Simulation summary

the aqueous cleavage of the Si-N bond of Si(NHSiH3)(NH2)2-NHSiH3 (a cluster model of silicon nitride) by HF2⁻, 3 further explicit waters, etchant at 1 mol/L, associative path by B3LYP-D4/C-PCM (remark: this method missed its lab check; probably overstates the barrier, as another protonated group would leave first; ωB97M-V's Si-N barriers are far below those from measured etch rates) => Gibbs energy change at 25 °C on going from the structure at the foot of the ωB97M-V barrier to the one at its top 56.4 kJ mol⁻¹
aqueous-phase hydrolysis of the Ge-Si linkage by water in the GeF3-SiH3 cluster representing SiGe, 3 further explicit waters, in pure water, associative path by B3LYP-D4/C-PCM (remark: this method missed its lab check; ωB97M-V's barriers for Ge and SiGe are far above those from measured etch rates) => Gibbs energy change at 25 °C on going from the structure at the foot of the ωB97M-V barrier to the one at its top 196.3 kJ mol⁻¹
the aqueous cleavage of the Ge-H bond of GeH(GeH3)F-H (a cluster model of germanium) by HF, 3 further explicit waters, etchant at 1 mol/L, associative path by B3LYP-D4/C-PCM (remark: this method missed its lab check; ωB97M-V's barriers for Ge and SiGe are far above those from measured etch rates) => Gibbs energy change at 25 °C on going from the structure at the foot of the ωB97M-V barrier to the one at its top 127.6 kJ mol⁻¹
aqueous cleavage of the Si-Si bond of Si(BH3⁻)(SiH3)(OH)-SiH3 (a cluster model of silicon with boron) by OH⁻, 3 further explicit waters, etchant at 1 mol/L, associative path by B3LYP-D4/C-PCM (remark: this method missed its lab check; continuum solvation is poor at so high a charge) => Gibbs energy change at 25 °C on going from the structure at the foot of the ωB97M-V barrier to the one at its top 89.2 kJ mol⁻¹
the aqueous cleavage of the Si-C bond of Si(OH)3-CH2NH2 (a cluster model of a low-k film, as made or after a plasma) by HF2⁻, 3 further explicit waters, etchant at 1 mol/L, associative path by B3LYP-D4/C-PCM (remark: this method missed its lab check; B3LYP-D4 and ωB97M-V disagree, so the saddle may be misplaced) => Gibbs energy change at 25 °C on going from the structure at the foot of the ωB97M-V barrier to the one at its top 134.7 kJ mol⁻¹
Si–O bond scission by HF(aq) at SiF2-O in the SiF2O(SiH2O)2 ring model of strained SiO2, 3 further explicit waters, etchant at 1 mol/L, associative path by B3LYP-D4/C-PCM (remark: this method missed its lab check) => Gibbs energy change at 25 °C on going from the structure at the foot of the ωB97M-V barrier to the one at its top 41.1 kJ mol⁻¹
acid hydrolysis of the Si–O bond in the SiO2 cluster model Si(OH)3-OSiH3 by aqueous H3O⁺, 1 further explicit water, etchant at 1 mol/L, associative path by B3LYP-D4/C-PCM (remark: this method missed its lab check; with so few waters the separated reactants lie too high, so the etchant seems too reactive) => Gibbs energy change at 25 °C on going from the structure at the foot of the ωB97M-V barrier to the one at its top 88.8 kJ mol⁻¹
H3O⁺-mediated Si–O bond hydrolysis in Si(CH3)(OH)2–OSi(OH)3 (low-k SiCOH cluster model) in aqueous solution, 3 further explicit waters, etchant at 1 mol/L, associative path by B3LYP-D4/C-PCM (remark: this method missed its lab check; probably too high, as the hydronium must stay beside the bond) => Gibbs energy change at 25 °C on going from the structure at the foot of the ωB97M-V barrier to the one at its top 102.0 kJ mol⁻¹
acid hydrolysis of the Ga–P bond in the GaP cluster model Ga(OH)2(H2O)-PH2 by aqueous H3O⁺, 6 further explicit waters, etchant at 1 mol/L, hydrolysis by B3LYP-D4/C-PCM (remark: this method missed its lab check; the metal has fewer neighbors than in many solids, so may react far more easily than its film; the metal may hold too few waters; ωB97M-V's barriers on metals are below measured ones) => Gibbs energy change at 25 °C on going from the structure at the foot of the ωB97M-V barrier to the one at its top 61.6 kJ mol⁻¹
aqueous cleavage of the Ge-F bond of [GeF5-F]²⁻ by OH⁻, 3 further explicit waters, etchant at 1 mol/L, dissociative path by B3LYP-D4/C-PCM (remark: this method missed its lab check; continuum solvation is poor at so high a charge; rough, as its top isn't a saddle) => Gibbs energy change at 25 °C on going from the structure at the foot of the ωB97M-V barrier to the one at its top 139.5 kJ mol⁻¹
the aqueous cleavage of the Al-N bond of Al(OH)2(H2O)-NHAl(OH)2(H2O) (a cluster model of AlN) by H2PO4⁻, 3 further explicit waters, etchant at 1 mol/L, a path on which the metal first binds the new group by B3LYP-D4/C-PCM (remark: this method missed its lab check; the metal has fewer neighbors than in many solids, so may react far more easily than its film; the metal may hold too few waters; ωB97M-V's barriers on metals are below measured ones; forms with a further bridge, which can be much lower, were left out) => Gibbs energy change at 25 °C on going from the structure at the foot of the ωB97M-V barrier to the one at its top 48.1 kJ mol⁻¹
aqueous cleavage of the Si-Si bond of SiH3-SiH3 (a cluster model of silicon) by water (helped by F⁻), 3 further explicit waters, etchant at 1 mol/L, direct path with no adduct by B3LYP-D4/C-PCM (remark: this method missed its lab check; rough, as its top isn't a saddle) => Gibbs energy change at 25 °C on going from the structure at the foot of the ωB97M-V barrier to the one at its top 120.8 kJ mol⁻¹
Si–O bond scission by aqueous HF in the presence of H3O⁺ for the SiH2(OSiH3)–OSiH3 cluster model of hydrogen silsesquioxane (HSQ), 3 further explicit waters, etchant at 1 mol/L, its parts already together, associative path by B3LYP-D4/C-PCM (remark: this method missed its lab check) => Gibbs energy change at 25 °C on going from the structure at the foot of the ωB97M-V barrier to the one at its top 68.0 kJ mol⁻¹
cleavage of the In–As bond by H3PO4 in water for the InCl2(H2O)-AsH2 cluster model of InAs, 3 further explicit waters, etchant at 1 mol/L, a path on which the metal first binds the new group by B3LYP-D4/C-PCM (remark: this method missed its lab check; the metal has fewer neighbors than in many solids, so may react far more easily than its film; the metal may hold too few waters; ωB97M-V's barriers on metals are below measured ones) => Gibbs energy change at 25 °C on going from the structure at the foot of the ωB97M-V barrier to the one at its top 47.3 kJ mol⁻¹
the aqueous cleavage of the Si-Si bond of Si(OH)3-SiH2OH (a cluster model of silicon) by OH⁻, 3 further explicit waters, etchant at 1 mol/L, associative path by B3LYP-D4/C-PCM (remark: this method missed its lab check) => Gibbs energy change at 25 °C on going from the structure at the foot of the ωB97M-V barrier to the one at its top 58.1 kJ mol⁻¹
the aqueous cleavage of the Ta-O bond of TaO(OH)2-OTaO(OH)2 (a cluster model of Ta2O5) by water (helped by NH3), 3 further explicit waters, etchant at 1 mol/L, hydrolysis by B3LYP-D4/C-PCM (remark: this method missed its lab check; rough, as its top isn't a saddle; the metal has fewer neighbors than in many solids, so may react far more easily than its film; the metal may hold too few waters; ωB97M-V's barriers on metals are below measured ones; forms with a further bridge, which can be much lower, were left out) => Gibbs energy change at 25 °C on going from the structure at the foot of the ωB97M-V barrier to the one at its top 50.9 kJ mol⁻¹
aqueous oxidation of the Si-Si bond of SiH3-SiH3 (a cluster model of silicon) by H2O2 with H3O⁺, 3 further explicit waters, etchant at 1 mol/L, its parts already together, one-step oxidation by B3LYP-D4/C-PCM (remark: this method missed its lab check) => Gibbs energy change at 25 °C on going from the structure at the foot of the ωB97M-V barrier to the one at its top 118.3 kJ mol⁻¹
scission of the Si-N bond of Si(NH2)2(OH)-NHSiH3 (a Si3N4 model cluster) by H2F3⁻ in aqueous solution, 3 further explicit waters, etchant at 1 mol/L, associative path by B3LYP-D4/C-PCM (remark: this method missed its lab check; probably overstates the barrier, as another protonated group would leave first; ωB97M-V's Si-N barriers are far below those from measured etch rates) => Gibbs energy change at 25 °C on going from the structure at the foot of the ωB97M-V barrier to the one at its top 44.6 kJ mol⁻¹
the aqueous cleavage of the Si-O bond of Si(OH)2F-OSiH3 (a cluster model of SiO2) by acid hydrolysis with H3O⁺, 2 further explicit waters, etchant at 1 mol/L, associative path by B3LYP-D4/C-PCM (remark: this method missed its lab check; probably too high, as the hydronium must stay beside the bond) => Gibbs energy change at 25 °C on going from the structure at the foot of the ωB97M-V barrier to the one at its top 88.2 kJ mol⁻¹
aqueous oxidation of the Si-Si bond of Si(SiH3)(NH2)(OH)-SiH3 (a cluster model of silicon with nitrogen) by H2O2, 3 further explicit waters, etchant at 1 mol/L, multistep oxidation by B3LYP-D4/C-PCM (remark: this method missed its lab check) => Gibbs energy change at 25 °C on going from the structure at the foot of the ωB97M-V barrier to the one at its top 60.7 kJ mol⁻¹
HF-induced Ge-H cleavage in GeH(GeH3)2-H (Ge cluster model, aqueous), 1 further explicit water, etchant at 1 mol/L, direct path with no adduct by B3LYP-D4/C-PCM (remark: this method missed its lab check; ωB97M-V's barriers for Ge and SiGe are far above those from measured etch rates) => Gibbs energy change at 25 °C on going from the structure at the foot of the ωB97M-V barrier to the one at its top 158.9 kJ mol⁻¹
the aqueous cleavage of the Si-N bond of SiH2(NH2)-NHSiH3 (a cluster model of hydrogen-rich nitride or polysilazane) by HF, 3 further explicit waters, etchant at 1 mol/L, associative path by B3LYP-D4/C-PCM (remark: this method missed its lab check; probably overstates the barrier, as another protonated group would leave first; ωB97M-V's Si-N barriers are far below those from measured etch rates) => Gibbs energy change at 25 °C on going from the structure at the foot of the ωB97M-V barrier to the one at its top 68.0 kJ mol⁻¹
the aqueous oxidation of the Si-Ge bond of Si(GeH3)2F-GeH3 (a cluster model of SiGe) by H2O2, 3 further explicit waters, etchant at 1 mol/L, multistep oxidation by B3LYP-D4/C-PCM (remark: this method missed its lab check; ωB97M-V's barriers for Ge and SiGe are far above those from measured etch rates) => Gibbs energy change at 25 °C on going from the structure at the foot of the ωB97M-V barrier to the one at its top 83.7 kJ mol⁻¹
bond-cleaving attack of HF, accompanied by HCl, on the Si–N bond of the Si3N4 cluster model Si(NHSiH3)2(OH)-NHSiH3 in water, 3 further explicit waters, etchant at 1 mol/L, its parts already together, associative path by B3LYP-D4/C-PCM (remark: this method missed its lab check; ωB97M-V's Si-N barriers are far below those from measured etch rates) => Gibbs energy change at 25 °C on going from the structure at the foot of the ωB97M-V barrier to the one at its top 43.1 kJ mol⁻¹